Calculated properties

Formula	Case	Theory	Association energy (E_F at midgap, energy cost of separating the pair) [eV]	Association energy (E_F at the CBM, energy cost of separating the pair) [eV]	Association energy (neutral defects, energy cost of separating the pair) [eV]
ferroelectric orthorhombic HfO2	defect pair of an Y atom occupying a Hf lattice site and a Si atom occupying a Hf lattice site	HSE06	0.35	-0.08	0.81